- bare (010)-oriented β-Ga2O3 surface, surface Ga atom (bonded to 3 O, and to O of the adsorbate; 0.2 Å below the adsorbate-free surface's top heavy atom) beside intact adsorbed MeOH, coverage 0.73 per nm²: r2SCAN ΔSCF on r2SCAN+rVV10 geometries (remark: its lab check passed, but had no case like this; the surface is metastable, as it has a lower form) core-level Ga 2p3/2 binding-energy shift (relative to the substrate's own line) -0.16 eV, initial-state part of the Ga 2p3/2 shift (relative to the substrate's own line) -0.24 eV, final-state (screening) part of the Ga 2p3/2 shift (relative to the substrate's own line) 0.08 eV
- amorphous In-Ga-O with In:Ga = 1:2, Ga atom (bonded to 5 O at 1.84 to 2.25 Å), defect-free, quenched sample 7: HSE06 on r2SCAN geometries (remark: such values missed their lab check; a learned potential made the glass) quadrupole coupling C_Q of ⁷¹Ga 18.5 MHz